At the vdW-DF-C09 level, Nb2CoNi3Si4 (C222) (remark: doubtful: it includes the strain energy of another functional's geometry) shows an energy of mixing ΔE_mix (reference states: NbNi₂Si₂ and NbCo₂Si₂, both in space group I4/mmm) of 7.760 meV per atom.

At the vdW-DF-C09 level, Nb2Co3NiSi4 (C222) (remark: doubtful: it includes the strain energy of another functional's geometry) shows an energy of mixing ΔE_mix (reference states: NbNi₂Si₂ and NbCo₂Si₂, both in space group I4/mmm) of 8.106 meV per atom.

According to LDA (VWN), niobium cobalt nickel silicide (NbCoNiSi₂) (F222) (remark: doubtful: it includes the strain energy of another functional's geometry) has an energy of mixing ΔE_mix (reference states: NbNi₂Si₂ and NbCo₂Si₂, both in space group I4/mmm) of 14.11 meV per atom.